- low-cristobalite SiO₂(101) with 4.9 single silanol groups per square nanometre, reaction O-Si(OEt)3* + H2O → O-Si(OH)(OEt)2* + EtOH (co-reactant's ligand exchange; following O-H* + Si(OEt)4 → O-Si(OEt)3* + EtOH; the grafted Si is bonded to one O of the surface), 1.63 nm² cell: ωB97M-V//r2SCAN+rVV10 with a CCSD(T) cluster correction (remark: r2SCAN+rVV10 missed its lab check on barriers; a higher saddle may lie on the way; the saddle covers only part of the step) activation barrier relative to the adsorbed state 1.49 eV, TS energy vs. separated reactants 0.82 eV, reverse activation energy from the adsorbed products 0.86 eV
- 2×1-reconstructed Si(001) with rebonded SB steps, otherwise H-terminated, reaction AsH3(g) → AsH2* + H* (dissociative adsorption) at two neighbouring rebonded atoms at a step's foot (bare Si and bare Si), 4.73 nm² cell: r2SCAN+rVV10 (remark: this method missed its lab check on barriers; no saddle was found; the barrier from the intact adsorbed state is unknown) reaction barrier referenced to the starting point of the path 0.00 eV